According to r2SCAN+rVV10, Bi2 Hg1 (P-3m1) has a one-dimensional rms displacement of Hg atoms at 0 K of 0.045 Å and a one-dimensional rms displacement of Bi atoms at 0 K of 0.040 Å.
According to r2SCAN+rVV10, As3 Ge1 In1 Zn1 (Cm) has a closest Ge–As contact distance of 2.40 Å, a closest Zn–As contact distance of 2.42 Å and a closest In–As contact distance of 2.61 Å.
According to r2SCAN+U, Fe2 O7 Pt2 (Fd-3m) (at 600 K) has a κ$_{L}$ of 3.3 W m-1 K-1, a phonon thermal conductivity of the isotopically pure crystal of 3.3 W m-1 K-1, a κ$_{L}$ at 100 nm grain size of 2.5 W m-1 K-1, a lattice heat diffusivity of 0.90 mm²/s, a ρc_v of 3.64 MJ/(m³ K) and a heat-capacity-weighted mean anharmonic linewidth relative to frequency (%) of 7.9.
According to PBEsol with spin–orbit coupling, In2 Ni3 Sn1 (P6/mmm) has a Drude plasma frequency of 4.9 eV, a root-mean-square Fermi velocity of 0.47 ×10⁶ m/s, a N_↑(E$_{F}$) + N_↓(E$_{F}$) of 0.68 per eV per atom, an electron–phonon mass-enhancement parameter λ of 0.20, a λ$_{tr}$ of 0.21 and a median phonon energy weighted by α_tr²F(ω)/ω of 17 meV.